Calculated properties

Within BLYP, Ge2Ir in Fm-3m, #225 is found to have an elastic modulus C44 of 23.94 GPa, an isotropic Poisson ratio (VRH) of 0.402, an aggregate compressional wave velocity VP of 3.818 km/s, a polycrystalline transverse sound velocity of 1.546 km/s and a Debye temperature from elastic constants of 195.2 K.
Within MACE-MPA-0 (machine-learned potential), Ti7In4 in R-3m is found to have an elastic modulus C44 of 20.08 GPa, an isotropic Poisson ratio (VRH) of 0.361, an aggregate compressional wave velocity VP of 4.225 km/s, a polycrystalline transverse sound velocity of 1.970 km/s and a Debye temperature from elastic constants of 246.3 K.